LDA predicts that Y4Sn2N [I4/mmm] (remark: doubtful: it includes the strain energy of another functional's geometry) has a formation energy per atom of -1.23 eV/atom. r2SCAN predicts that CdHg5Te6 [#157] has a formation energy per atom of -0.25 eV/atom.